Calculated properties

Q: What does ωB97X-D3(BJ) give for the TS for the homogeneous vapor-phase exchange of ligands that converts Ti(CH₃)Br₃ and Al(CH₃)₃ into Ti(CH₃)₂Br₂ and Al(CH₃)₂Br (spin multiplicity 1, reaction step 1/2)?
A: The Al-Br distance (bond that the reaction forms) is 2.64 Å and the Al-Br Mayer bond order (bond that the reaction forms) is 0.30.